Rb3K3TeS2Se3 in R3
functional: hybrid DFT (HSE06)
computed direct gap E_g,dir: 2.086 eV

rhombohedral PbSnS2 (lead tin sulfide) in R-3m
functional: MS1
remark: doubtful: the gap is so narrow that the bands may be crossed or inverted
computed direct gap E_g,dir: 0.083 eV

rhombohedral PbCd4S3Te2 in R3m, using the Cd4HgS3Te2 cell parameters
functional: HISS+SOC
computed direct gap E_g,dir: 1.100 eV

orthorhombic BiCdMgLi2Sb in Pmm2, [001]–[100] shear strain: +3.6%
functional: DFT-PBEsol
computed direct gap E_g,dir: 0.281 eV

monoclinic MgWS4 (magnesium tungsten sulfide) in P2/c, (100)-plane biaxial strain: -3%
functional: BLYP
remark: doubtful: the gap is so narrow that the bands may be crossed or inverted
computed direct gap E_g,dir: 0.073 eV

CaYLiS3 in C2/m
functional: DD-r2SCANH+SOC
computed direct gap E_g,dir: 3.277 eV

Ba2AuN in R3m
functional: DFT-PBEsol
computed direct gap E_g,dir: 0.900 eV

YIn2GaN4 in Pm
functional: M11
computed direct gap E_g,dir: 6.913 eV